{"formula": "low-density amorphous structure of InGaZnO4 at 5.53 grams per cubic centimetre", "case": "Zn atom (neighbours O at 1.96, 1.97, 2.04 and 2.05 Å; nearest metal In at 3.13 Å; 5.34 Å from the defect) at an O vacancy holding one H (charge 0; as H on metal; the missing O was bonded to 2 In and 1 Ga; nearest metals In at 1.7 Å, In at 2.1 Å, Ga at 2.9 Å, Zn at 3.0 Å and Ga at 3.1 Å)", "xc": "HSE06 on r2SCAN geometries", "remark": "a learned potential made the glass; it may ionize in a larger cell; this form is never the stable one in HSE06", "net s spin on the atom (in its PAW sphere) [electrons]": 0.003, "net p spin on the atom (in its PAW sphere) [electrons]": 0.003, "net d spin on the atom (in its PAW sphere) [electrons]": 0.001}